First-principles data

| Crystal | Space group | System | Theory | Remark | Result |
|---|---|---|---|---|---|
| wurtzite-stannite HgCu2SiSe4 | - | - | PET-OMAD-S (machine-learned potential) | - | energy of formation -0.28 eV/atom |
| Fe3DyB2 | P6/mmm, no. 191 | +4.5% shear strain between [11-20] and [0001] | DFT (PBEsol) | - | mean distance to the nearest neighbour 2.157 Å; shortest distance from B to its first shell of neighbours 2.012 Å; longest distance from B to its first shell of neighbours 2.092 Å |
| LiLuRhSb | F-43m | - | SevenNet-0 (machine-learned potential) | - | energy of formation -0.79 eV/atom |
| Cd2AuAg3O8 | P-1, no. 2 | - | DFT (PBEsol) | - | volume 12.3 Å³/atom |
| Cu2Ta | Fd-3m, no. 227 | +1.6% biaxial strain in the (110) plane, other dimensions held | DFT (PBEsol) | - | density of states within about 0.2 eV of the Fermi level 1.786 states/eV per atom; energy relative to the unstrained cell 8.591 meV/atom; mean in-plane stress, positive in tension 6.337 GPa |
| PdLa2As2 | P6_3/mmc, no. 194 | +2% biaxial strain in the (0001) plane | DFT (r2SCAN) | - | density of states within about 0.2 eV of the Fermi level 0.118 states/eV per atom; energy relative to the unstrained cell 10.62 meV/atom; mean in-plane stress, positive in tension 3.344 GPa |
| C10H4N2S2 | P2_1/c, no. 14 | - | r2SCAN+D3(BJ) | - | mean electron mass 2.46 m_e |
| ordered Zr0.5Ti2.5GaO | Amm2, no. 38 | - | HSE12s | - | volume 13.8 Å³/atom |
| ordered Ta0.5Nb0.5As | Imm2, no. 44 | +2.4% biaxial strain in the (001) plane, other dimensions held | hybrid DFT (HSE06) | - | theoretical band gap 0.00 eV |
| Ba3Al2Ge2 | Immm | - | DFT (r2SCAN) | without LO-TO splitting | top optical phonon 360 cm-1 |
| Sn4Si9C | Cm, no. 8 | -1.6% uniaxial strain along [001] | hybrid DFT (HSE06) | - | energy relative to the unstrained cell 2.868 meV/atom; uniaxial stress, positive in tension -2.624 GPa |
| V | P63/mmc | - | DFT-LDA | - | density of states within about 0.2 eV of the Fermi level 1.614 states/eV per atom; mean Fermi velocity 2.549 10⁵ m/s |